Simulation summary

r2SCAN+rVV10 predicts that a free-standing (110) slab of polar orthorhombic (Pca21) Hf0.5Zr0.5O2 with 8 cation layers (polarization along the c axis, alternating Hf/Zr layers, coverage of 5 H2O per 37 Å² on each surface) (remark: not checked against measurements) has a surface stress along the cell's 5.06 Å edge (positive if tensile) of -1.01 N/m, a surface stress perpendicular to the cell's 5.06 Å edge (positive if tensile) of -1.32 N/m and a magnitude of the shear surface stress along the cell's 5.06 Å edge of 0.00 N/m.

HSE06-D3(BJ)//r2SCAN+rVV10 predicts that the reaction HfCl2* + F* + HCl(g) → HfCl3* + HF(g) at a top Hf atom (originally bonded to 5 F and 1 O) on non-crystalline HfO2 with 6.7 F atoms per square nanometre (simulation cell with a 1.19 nm² cross-section parallel to the surface) (remark: not checked against measurements; a state may be metastable; one patch of a glass that a learned potential made; the surface is metastable, as it has a lower form) has a reaction energy of the ligand's uptake of 0.12 eV.

B3LYP-D4/C-PCM predicts that the first transition state in the aqueous cleavage of the Si-H bond of Si(OH)2F-H by OH⁻ (3 further explicit waters, etchant at 1 mol/L, associative path; at this point: Si-O forms) has a Si-H distance (bond to the leaving group) of 1.465 Å, a magnitude of the imaginary frequency of 84 cm-1, a Si-O distance (forming bond) of 2.817 Å and an angle between the forming bond and the bond to the leaving group of 71 degrees.

PBEsol ΔSCF on r2SCAN+rVV10 geometries predicts that an S atom (bonded to 2 O, and to Ru of the surface) of intact adsorbed SO2 on adsorbate-free Ru(0001) (areal coverage of 0.99 per square nanometer) has a core-level S 2p3/2 binding energy (from the Fermi level, calibrated to one measured line) of 164.26 eV.

r2SCAN+rVV10 gives the reaction Hf(NMe2)4 → Hf(NMe2)3* + NMe2* (Hf(NMe2)4 = tetrakis(dimethylamido)hafnium) on amorphous WO3 slab with a surface OH density of 4.1 per nm², modeling the native oxide on tungsten (cell footprint 1.46 nm²) (remark: one patch of a glass that a learned potential made) a Bader charge of the reacting W atom at the transition state of 3.00 e, a Bader charge of the reacting O atom at the transition state of -1.11 e, a Bader charge of the reacting Hf atom at the transition state of 2.43 e and a Bader charge of the reacting N atom at the transition state of -1.19 e.

DFT-HSE06 predicts that Pt_Si in α-quartz silica (charge 0, spin 1, about C2 symmetry, nucleus: O with 1 Si at 1.63 Å and 1 Pt at 1.89 Å, 1.89 Å from the atom with the most spin, mean of 2 alike) has an isotropic ¹⁷O hyperfine coupling a of -8.89 MHz, an axial ¹⁷O hyperfine coupling b (A∥ = a + 2b) of -18.8 MHz, a quadrupole coupling eQVzz/h of ¹⁷O of -6.35 MHz, a field-gradient asymmetry η of 0.78, a net spin on the atom (in its Voronoi cell) of 0.224 electrons and a net s spin on the atom (in its PAW sphere) of 0.004 electrons.

CCSD(T)//PBE0-D3(BJ) gives the gas-phase reaction BiMe2(hmds) → BiMe2 + hmds (hmds: bis(trimethylsilyl)amido) (remark: not checked against measurements) a bond dissociation enthalpy at 298 K of 261.8 kJ/mol.

transition-state theory on rev-vdW-DF2//r2SCAN+rVV10 (no better than guessing on published processes) gives the initial uptake of tetrakis(dimethylamido)hafnium after the inhibitor aniline (100 Pa; a full layer wherever it stays) on bare W(110) versus amorphous Si3N4 with 4.3 F and 4.3 NH per nm² (precursor at 10 Pa) (remark: this method missed its lab check on sticking probabilities; first steps on ideal surfaces, not a film's selectivity; one patch of a glass that a learned potential made; the limits are for a further step that takes 1 s or no time; the slab has a lower form; this approach missed its lab check on selectivity; uptake on W(110) is rough) a lower limit of log10 of the uptake rate on W(110) over that on fluorinated Si3N4 (150 °C) of -4.8, a lower limit of log10 of the uptake rate on W(110) over that on fluorinated Si3N4 (250 °C) of -4.1, a lower limit of log10 of the uptake rate on W(110) over that on fluorinated Si3N4 (350 °C) of -3.7, a upper limit of log10 of the uptake rate on W(110) over that on fluorinated Si3N4 (150 °C) of -3.2, a upper limit of log10 of the uptake rate on W(110) over that on fluorinated Si3N4 (250 °C) of -2.7 and a upper limit of log10 of the uptake rate on W(110) over that on fluorinated Si3N4 (350 °C) of -2.4.

r2SCAN+rVV10 gives the reaction Si-O + H2 → Si-H + H-O of one molecule with one Si-O bond in amorphous HfSiO4 (at one 1.61 Å bond picked as typical, with the attacked Si bonded to 4 O, and the leaving O to 2 Si at an angle of 136° to the bond) (remark: a learned potential made the glass) a zero-point correction to the energy of the molecule beside the bond before it reacts (relative to the free gas and the empty glass) of 0.08 eV.

PBEsol on HSE06 geometries predicts that Cu_Si in 4H-silicon carbide (4H polytype, charge -1, spin 1, on the hexagonal site of Si, about C3v symmetry, nucleus: C with 4 Si at 1.88 to 1.90 Å, 4.76 Å from the atom with the most spin, mean of 6 alike) (remark: not fully relaxed) has an isotropic ¹³C hyperfine coupling a of 5.36 MHz, an axial ¹³C hyperfine coupling b (A∥ = a + 2b) of 2.13 MHz and a net spin on the atom (in its Voronoi cell) of 0.039 electrons.

DFT-HSE06 predicts that near-interfacial V_O defect with one N atom added, a-Al2O3 on a-InGaZn4O7 (1.9 Å from interface 1 on the amorphous Al2O3 side) (remark: one site in one model; this method missed its lab check) has an isotropic N-14 hyperfine coupling of the atom with the most spin (charge state +4) of 42.5 MHz.

DFT-HSE06 gives tetragonal (P42/nmc) Hf0.5Zr0.5O2 doped with V on 12.5% of the cation sites and charge-compensating vacancies on 3.12% of the cation sites (cell and ions relaxed to zero stress, single Zr14Hf13V4O64 SQS cell) (remark: not checked against measurements; the tetragonal cell is distorted, and is tetragonal only on average) a shortest edge of the pseudocubic cell of 5.050 Å, a middle edge of the pseudocubic cell of 5.059 Å and a longest edge of the pseudocubic cell of 5.268 Å.

r2SCAN-D4//ωB97X-D3(BJ) gives the WCl⁻ + Br dissociation channel of electron attachment to an isolated WClBr molecule (remark: not checked against measurements; includes a large, rough spin-orbit shift; a ground state's spin is unsure) a thermochemical threshold energy at 0 K of 2.67 eV.

CCSD(T)//ωB97X-D3(BJ) predicts that the gas-phase dissociative electron attachment e⁻ + nPrOH → C2H5⁻ + CH2OH (parent molecule: 1-propanol) (remark: not checked against measurements) has a thermochemical threshold energy at 0 K of 3.86 eV.

ωB97X-D3(BJ) predicts that gaseous IrO2⁺ (singlet, cation of: iridium dioxide) has a zero-point energy of 0.146 eV.

vdW-DF2 predicts that HNEtMe adsorbed on bare NiSi(010), in the setting Pnma, whose b is the shortest axis (non-dissociative adsorption, θ = 0.89 nm⁻²) (remark: the thin slab distorts; the surface is metastable, as it has a lower form) has a shortest bond from adsorbate N to surface Si of 2.07 Å.